First-principles data

TiTa3Si8 (C222, #21) by SCAN (remark: doubtful: it includes the strain energy of another functional's geometry) → energy relative to the composition-weighted average of TiSi2 and TaSi2 in their Fddd forms -8.461 meV/atom
TaTiSi4 (F222) by SCAN (remark: doubtful: it includes the strain energy of another functional's geometry) → energy relative to the composition-weighted average of TiSi2 and TaSi2 in their Fddd forms -20.80 meV/atom